Within PET-OMat-S (machine-learned potential), Ni2CuPb (Fm-3m) is found to have a lowest zone-centre optic mode frequency (negative when imaginary) of 130.1 cm⁻¹.
Within PET-OMat-S (machine-learned potential), Co3Ni2Si5 (P4/mmm) is found to have a lowest zone-centre optic mode frequency (negative when imaginary) of 65.68 cm⁻¹.
MnFeIr2Co2Ga2 (P-4m2) was studied in PET-OMat-S (machine-learned potential), where its lowest zone-centre optic mode frequency (negative when imaginary) equals 81.24 cm⁻¹.
Within DFT (PBEsol), TaHf7 (I4/mmm) is found to have a lowest zone-centre optic mode frequency (negative when imaginary) of -34.19 cm⁻¹.